mBEEF gives intermetallic Y₄NiRu₃Ga [No. 8] (remark: doubtful: it includes the strain energy of another functional's geometry) a ΔE_mix vs. C2/m Y₄Ni₄Ga and C2/m Y₄Ru₄Ga of -0.459 meV atom⁻¹.